DFT results

CaSiF6 in R-3 by DFT (PBEsol) → formation energy per atom -3.49 eV atom⁻¹; vs experiment: CaSiF6 (tetragonal): formation enthalpy = -2824 kJ/mol, or -3.659 eV/atom (298.15 K)
In4NPBi2 in P3m1 by DFT (PBEsol) → average volume per atom 25.9 Å³/atom
Zn4STe3 in P3m1 by vdW-DF-cx → average volume per atom 26.1 Å³/atom
RbCrTeO6 in P312 by PET-OMat-S (machine-learned potential) → modulus of rigidity (Hill average) 17.27 GPa, Young's modulus (Voigt–Reuss–Hill average) 46.26 GPa, C11 130.3 GPa, C12 87.31 GPa, C13 17.03 GPa, C33 40.44 GPa
MnFe5PtPd in Amm2 by DFT (r2SCAN) → density of states within about 0.2 eV of the Fermi energy 0.589 states/eV per atom, electron spin polarization in an energy window around E_F -53.70 %, largest on-site spin moment 3.574 Bohr magnetons
TaMo3Rh2Co2 in Fmm2 by rMS-RPBEl → theoretical bandgap 0.00 eV
HgMn3Se3Te in P3m1, AFM, alternating (11-20) planes by DFT-LDA → largest on-site spin moment 4.596 Bohr magnetons
Sc2Au2Cd3 in R-3m, -2.4% biaxial strain in the (0001) plane by PET-MAD-S 1.6 (machine-learned potential) → strain energy 12.96 meV per atom, average in-plane stress (σ_xx + σ_yy)/2 (tensile > 0) -4.282 GPa